DFT results

Crystal & Symmetry & Case & Functional & Remark & Result \\
\hline
H3PO4-assisted Si(NH2)(OH)2-NH2 + H2O reaction (aqueous Si–N cleavage, silicon nitride cluster model) & - & associative attack at 1 molar etchant, with 3 more water molecules included explicitly & PBE0-D3(BJ)/SMD//B3LYP-D4 & this method missed its lab check & Gibbs energy of the second transition state relative to the separated reactants (2 H transfers, 25 °C) -21.6 kJ/mol \\
α-Al2O3 & R-3c & C on Al's site next to Zn on Al's site, charge -1, spin 1/2, about C1 symmetry, nucleus: Al with 6 O at 1.75 to 2.06 Å, 3.1 Å from the atom with the most spin & HSE & the isotropic part lacks core polarization & isotropic ²⁷Al hyperfine coupling a 22.8 MHz; axial ²⁷Al hyperfine coupling b (A∥ = a + 2b) 1.93 MHz \\
amorphous In-Ga-Zn-O (In:Ga:Zn = 1:1:2) & - & Ga atom (bonded to 4 O; 3.17 Å from the defect) at an O vacancy (charge +2; the missing O was bonded to 1 In and 2 Ga; nearest metals Ga at 1.8 Å, In at 2.4 Å, Ga at 2.7 Å, Ga at 3.2 Å and In at 3.6 Å) & r²SCAN & not checked against measurements; a learned potential made the glass; without the cell's charged background, about 0.2 eV higher per unit of positive charge; with the core hole its sign may differ & initial-state Ga 1s binding-energy shift (relative to its element's mean in the defect-free film) 0.10 eV; initial-state Ga 1s binding-energy shift (relative to the same atom without the defect) 0.43 eV \\
Mo3Si & Pm-3n & Cr migration by the vacancy mechanism, on Mo's site, paired with a vacancy of Mo & PBEsol on r2SCAN geometries & - & magnetic moment of Cr (in the lowest state) 0 μB \\
CHCHCH(ads) on Ir(100) & - & - & r2SCAN+rVV10//rev-vdW-DF2 & the same calculation in rev-vdW-DF2 missed its lab check & formation energy (against CH4(g) and H2(g)) 1.72 eV \\
AlCl* → Al* + Cl* on Rh(100) & - & - & optB88-vdW//rev-vdW-DF2 & the same calculation in rev-vdW-DF2 missed its lab check & activation barrier from the adsorbed reactant 0.74 eV; energy of the transition state relative to the gas-phase reactant -2.99 eV \\
a single Bi adatom on bare GaN(10-10) & - & - & transition-state theory on r2SCAN+rVV10 & this method missed its lab check on barriers; the search for paths was incomplete; a saddle lies slightly off the traced path; assumes that the spin changes freely along the path & rate per path of hopping in the second easiest direction (25 °C) 5.4e-11 s⁻¹; rate per path of hopping in the second easiest direction (100 °C) 2.6e-06 s⁻¹; rate per path of hopping in the second easiest direction (250 °C) 0.56 s⁻¹; rate per path of hopping in the second easiest direction (400 °C) 510 s⁻¹ \\
O interstitial near the amorphous Al2O3/amorphous In3GaZn2O8 interface & - & located 2.2 Å from interface 1 within a-Al2O3, at q = +2 bonded to 1 Al + 1 In + 1 O, at q = -2 bonded to 2 Al + 1 In & TASK & one site in one model; the defect moves or rebonds away from this site; not converged with the cell's size; its depth differs with its charge; the same calculation in HSE06 missed its lab check & effective correlation energy U (charge -1) 0.17 eV \\
added oxygen atom in amorphous W39Si23N38 & - & single cell, most stable site, neighbours Si 1.61, Si 1.62, N 2.50 Å, no ZPE & PBEsol on rescaled r2SCAN geometries & not checked against measurements; a site's energy may be too low, if the glass itself settled; a cell of the glass isn't fully settled; a most stable site has a host atom moved to another place, and a lower one may have been missed; a learned potential made the glass & solution energy at the most stable site (per atom, from triplet O2 gas) -3.52 eV \\
4H-silicon carbide & - & substitutional Be impurity at the Si site paired with a substitutional S impurity at the C site, 4H polytype, charge +1, spin 1/2, on the hexagonal site of Si and the quasi-cubic site of C, about C1 symmetry, nucleus: Si with 4 C at 1.87 to 1.89 Å, 1.87 Å from the atom with the most spin, the lower in isotropic coupling's size of 2 such & PBEsol on HSE06 geometries & - & net spin on the atom (in its Voronoi cell) 0.005 electrons \\
MgZnO2 (Pmc21) with Ta on 6.25% of the Mg sites (1.3×10²¹ cm⁻³) & - & ordered alloy, periodic array of neutral dopants, at the undoped r2SCAN lattice, site symmetry 1, no spin-orbit coupling & LAK on r2SCAN geometries & not checked against measurements; another form is close in energy, and other methods may prefer it & calculated mean energy of the Ta d level in the gap (above the valence band edge) 2.23 eV; calculated bottom of the Ta d level in the gap (above the valence band edge) 2.18 eV; calculated top of the Ta d level in the gap (above the valence band edge) 2.27 eV; filling of the Ta d level in the gap 100 %; share on Ta of the Ta d level in the gap 31 % \\
monoclinic hafnium oxide & - & substitutional C impurity at the O site paired with a substitutional Ca impurity at the Hf site, charge +2, on the O site with 3 Hf at 2.04 to 2.14 Å, atom: C with 2 O at 1.30 to 1.34 Å, 3 Hf at 2.45 to 2.78 Å and 1 Ca at 2.52 Å, part of the defect & HSE06 ΔSCF on r2SCAN geometries & such values missed their lab check & core-level C 1s binding-energy shift (relative to interstitial C at charge +4) -3.22 eV \\
amorphous In-Ga-Zn-O (In:Ga:Zn = 2:3:1) & - & O atom (bonded to 1 In and 2 Ga; 3.14 Å from the defect) at interstitial H (charge -1; as H on metal; nearest metals In at 1.9 Å, In at 2.0 Å, Ga at 3.0 Å, Ga at 3.2 Å and In at 3.4 Å) & LAK on r2SCAN geometries & such values missed their lab check; a learned potential made the glass; the structure isn't a minimum in HSE06; usually not the lowest form at this charge & quadrupole coupling C_Q of ¹⁷O 5.06 MHz \\
tetragonal (P42/nmc) Hf0.5Zr0.5O2 with Ho on 18.8% of the cation sites and compensating vacancies on 4.69% of the O sites & - & stress-free, one quasi-random Hf13Zr13Ho6O61 cell & HSE & not checked against measurements; the tetragonal cell is distorted, and is tetragonal only on average; nearer to cubic than to tetragonal; 4f levels left out & calculated band gap (counting any defect levels) 5.60 eV \\
amorphous In-Ga-Zn-O (In:Ga:Zn = 5:1:3) & - & O atom (neighbours In at 2.05 Å (which has 5 O), Zn at 2.05 Å (4 O), Zn at 2.06 Å (4 O), In at 2.16 Å (5 O); 2.5 Å from the defect) at an O vacancy (charge +2; the missing O was bonded to 2 In and 2 Zn; nearest metals In at 2.3 Å, In at 2.5 Å, Zn at 2.5 Å, Zn at 2.7 Å and Zn at 2.8 Å) & r²SCAN & such values missed their lab check; a learned potential made the glass; includes a lasting rearrangement of the glass & quadrupole coupling C_Q of ¹⁷O 2.31 MHz; field-gradient asymmetry η 0.47 \\
fluorinated wurtzite ZnO(10-10), with 11.9 F per nm² & - & ligand transfer F* + B(OCH3)3 → OCH3* + BF(OCH3)2, which hands OCH3 to a top Zn atom (originally bonded to 4 F and 1 O), 1.34 nm² cell & r2SCAN+rVV10 & the surface is metastable, as it has a lower form & zero-point correction to the activation barrier (from the adsorbed state) -0.01 eV; zero-point correction to the adsorption energy before reaction 0.02 eV; zero-point correction to the reaction energy (from the separated reactants to the separated products) -0.01 eV \\